Computed values

With HSE06 + spin-orbit coupling, we obtain for the ZnxCd1−xS (x = 0.5)–Ge heterointerface, pseudomorphic on GaAs(110) a hole barrier from the first layer into the second of -2.034 eV, a calculated first layer's gap of 2.542 eV and a calculated second layer's gap of 0.711 eV.
Calculations on cubic NdSe(100)/tetragonal TaBO4(110) with r2SCAN+rVV10 yield a shortest distance across of 2.27 Å and an interface dipole of -1.87 eV.
Calculations on Se_N substitutional defect at the interface between Pt(001) and GaN(0001) (2D concentration of 1.42×10¹⁴ atoms per cm²) with HSE06 (remark: a coarse k-mesh; a lone dopant may differ; an idealized interface; the same calculation in r2SCAN failed its lab check on Si and Ge) yield a shift of the electron barrier (doped less clean) of -0.23 eV.
Calculations on cubic LaPb3(100)/cubic ScN(100) with r2SCAN+rVV10 yield a shortest distance across of 2.61 Å and an interface dipole of 0.02 eV.
With r2SCAN, we obtain for ScGe in contact with AlN(0001) an interface energy of 1.81 J/m².
Calculations on La2Ni3 on O-terminated diamond(001) with r2SCAN yield an interface energy of -4.80 J/m².
Calculations on orthorhombic FeP2(101) on top of orthorhombic Sb2Se3(100) with r2SCAN+rVV10 with HSE06 band edges yield a valence offset (film less substrate) of 0.16 eV and a conduction offset (film less substrate) of 0.43 eV.
Calculations on Rh2Sn on Si(001) with r2SCAN with HSE06 band edges (remark: this method failed its lab check) yield an electron barrier of 0.64 eV and a hole barrier of 0.48 eV.
Calculations on CrW on amorphous ZrO2 with r2SCAN (remark: a learned potential made the glass; this method failed a lab check: effective work function on HfO₂) yield an effective work function of 4.113 eV.
Calculations on the YxBi1−xGaO3 (x = 0.5)–YGaO3 heterointerface, pseudomorphic on YGaO3(001) with a dielectric-dependent hybrid + spin-orbit coupling yield a hole barrier from the first layer into the second of 1.263 eV, a calculated first layer's gap of 4.325 eV and a calculated second layer's gap of 6.492 eV.
With r2SCAN, we obtain for ScPd on 6H-SiC(000-1) an interface energy of 1.53 J/m².
With r2SCAN+rVV10, we obtain for orthorhombic CaZrO3(100)/tetragonal IrO2(100) (remark: this method missed its lab check) a static permittivity of the film along the normal of 27.9.
Calculations on I-42d CdGeAs2(110) on I-42d CdSnP2(110) with r2SCAN+rVV10 with dielectric-dependent hybrid r2SCAN band edges (remark: not checked against measurements) yield a valence offset (film less substrate) of 0.37 eV and a conduction offset (film less substrate) of -0.46 eV.
With r2SCAN+rVV10, we obtain for a Co(0001) coating on ZrO2(100) (polar orthorhombic hafnia structure) a spacing of 1.51 Å.
With r2SCAN, we obtain for the a-Al2O3–crystalline Os interface, interfacial oxygen 4.5 nm⁻² (remark: a learned potential made the glass) a work function of the parted electrode of 5.859 eV and a unrelaxed work of separation of 1.537 J/m².
Calculations on Immm Sr2PdO3(001) on Fm-3m TmN(100) with r2SCAN+rVV10 with HSE06 band edges (remark: 4f levels left out) yield a valence offset (film less substrate) of -1.16 eV and a conduction offset (film less substrate) of -0.07 eV.
With r2SCAN+rVV10 with HSE06 band edges, we obtain for the cubic Ca(111)/hexagonal SrIn2P2(0001) interface (remark: this method failed a lab check: a barrier's change between two metals on one substrate) an electron barrier of 0.65 eV and a hole barrier of 0.35 eV.
Calculations on tetragonal In(101)/orthorhombic Y3Ge5(001) with r2SCAN+rVV10 yield a work of separation of 1.35 J/m², a shortest distance across of 2.73 Å and a contact potential of -0.48 eV.
Calculations on Nb3V on amorphous ZrO2 with r2SCAN with HSE06 band edges (remark: a learned potential made the glass; doubtful) yield a hole barrier of 3.983 eV.
With dielectric-dependent PBE0, we obtain for the GaN–a-B0.6Hf0.4O1.7 interface (remark: a learned potential made the glass) a calculated insulator gap of 7.887 eV.
With r2SCAN with HSE06 band edges, we obtain for the a-ZrO2–largely disordered TlW interface, interfacial oxygen 7 nm⁻² (remark: a learned potential made the glass; doubtful) a hole barrier of 3.665 eV.
With r2SCAN, we obtain for VIr on InP(001) an interface energy of 0.96 J/m².
With a dielectric-dependent hybrid + spin-orbit coupling, we obtain for the BaxPb1−xTiO3 (x = 0.5)–KxAg1−xNbO3 (x = 0.5) heterointerface, pseudomorphic on K0.5Ag0.5NbO3(001) a hole barrier from the first layer into the second of 0.557 eV, a calculated first layer's gap of 2.551 eV and a calculated second layer's gap of 2.731 eV.
Calculations on Co(0001) on ZnO(11−20) (wurtzite structure) with r2SCAN+rVV10 with HSE06 band edges yield an electron barrier of 0.07 eV.